Calculated properties

According to the study of doping limits (r2SCAN, against HSE06's band edges), monoclinic ordered Cs0.5Rb0.5SnP [#11] has a VBM-referenced Fermi energy at the hole-doping limit of -0.02 eV. According to the study of doping limits (r2SCAN+rVV10, against HSE06's band edges), orthorhombic ZnY2Se4 [#62] has a VBM-referenced Fermi energy at the hole-doping limit of 0.31 eV, an upper limit of the Fermi level under n-type doping, measured down from the CBM of 0.37 eV and a lower of the n-type and p-type doping limits of 0.31 eV.